{"compound": "Li2LaBiTe4", "space_group": "P2/m", "system": "on the lattice of Li2YBiTe4", "method": "DFT-PBEsol", "static k value": 37.2}
{"compound": "Rb2HSeI", "space_group": "P21/m", "method": "DFT-PBEsol", "static k value": 5.9}
{"compound": "Mg2ZnCd3Se2Te4", "space_group": "C2", "method": "DFT-r2SCAN", "static k value": 9.3}
{"compound": "cubic Cu₆AsN", "space_group": "Fm-3m", "method": "SOGGA11", "remark": "doubtful", "static k value": 12.3}
{"compound": "monoclinic SnSe₂O₆", "space_group": "P2₁/c", "method": "DFT-r2SCAN", "static k value": 8.8}
{"compound": "monoclinic Ca₃MgPSbI₂", "space_group": "Pm", "system": "with the lattice vectors of Ca₃MgPAsI₂", "method": "DFT-PBEsol", "remark": "doubtful", "static k value": 13.0}
{"compound": "Mg2AgAlTe4", "space_group": "I-42m", "method": "DFT-r2SCAN", "static k value": 8.2}
{"compound": "orthorhombic SrMg₂Zr₂O₇", "space_group": "Imm2", "system": "with the lattice vectors of SrMg₂Ti₂O₇", "method": "DFT-r2SCAN", "static k value": 84.3}
{"compound": "tetragonal BiNbO₄", "space_group": "I4₁/a", "method": "DFT-PBEsol", "static k value": 38.8, "measured": "BiNbO4 (Pnna): static permittivity 42.7 (ceramic, microwave, with 0.8 wt% V2O5 sintering aid, sintered 960 C)"}
{"compound": "monoclinic HfO2", "space_group": "P21/c", "method": "r²SCAN+D3(BJ)-ATM", "static k value": 17.5, "measured": "static permittivity 18 (monoclinic, 298 K, approximate)"}
{"compound": "rhombohedral Mg₂BiSbO₆", "space_group": "R-3", "method": "r²SCAN+D3(BJ)", "static k value": 23.4}
{"compound": "langasite-type Ca₃Ga₃Si₂NbO₁₄", "method": "DFT-r2SCAN", "static k value": 25.1, "measured": "static permittivity 17.5 (langasite type, single crystal, along a, 298 K)"}